| crystal | case | method | remark | Mo-Cl distance at the transition state (a bond that the reaction breaks) [Å] | lower bound on the transition state's imaginary frequency [cm-1] |
|---|---|---|---|---|---|
| bare cubic TaN(100), distorted | reaction MoO2Cl* → MoO2* + Cl* (further dissociation; following MoO2Cl2 → MoO2Cl* + Cl*; the grafted Mo is bonded to one N and one Ta of the surface), 1.54 nm² cell | r2SCAN+rVV10 | its electronic state is in doubt; other bonds change too; the ideal slab's distortion is peculiar to this cell; the saddle covers only a later part of the step; the saddle may be that of another motion; the starting surface has a lower form | 3.50 | 46 |